{"compound": "loss of one F atom from adsorbed PF2 to the surface, forming PF* and F*, on Al-terminated RuAl(100)", "method": "r2SCAN+rVV10//rev-vdW-DF2", "remark": "the same calculation in rev-vdW-DF2 missed its lab check; further bonds break past the saddle", "transition-state energy relative to the adsorbed reactant [eV]": 0.20}
{"compound": "the reaction Ru(PF2)(PF3)* → Ru(PF2)* + PF3* on Ru(0001)", "method": "rev-vdW-DF2", "remark": "this method missed its lab check", "transition-state energy relative to the adsorbed reactant [eV]": 0.28}
{"compound": "bond scission of adsorbed BHF2 that gives BHF* and F* on molybdenum (321)", "method": "RPBE//rev-vdW-DF2", "transition-state energy relative to the adsorbed reactant [eV]": 0.06, "transition-state energy referenced to the vapour-phase reactant [eV]": -0.47}
{"compound": "the reaction SiOC(CF3)(CHC(CF3)(O))* → hfac* + Si* on Rh(211)", "system": "hfac: hexafluoroacetylacetonate", "method": "optB88-vdW//rev-vdW-DF2", "remark": "the same calculation in rev-vdW-DF2 missed its lab check; the barrier may be too low, as DFT didn't follow the whole path", "transition-state energy relative to the adsorbed reactant [eV]": 1.16}